Calculated properties

When InGeTaO6 (space group P-31c) is calculated with r²SCAN, the ratio of bulk modulus to shear modulus is 2.19, the longitudinal wave velocity is 6.32 km s⁻¹, the transverse sound velocity is 3.36 km s⁻¹, the mean sound velocity v_m is 3.76 km s⁻¹, the Θ_D is 498 K and the κ_ph,min is 1.4 W m-1 K-1.
We ran HSE on Sn5Se5S (space group C2/m) and found that its computed E_g (with SOC) is 0.00 eV.